{"formula": "V2O2BrCl", "sg": "Pmm2", "xc": "DFT-HSE06", "calculated 1L band gap [eV]": 2.80}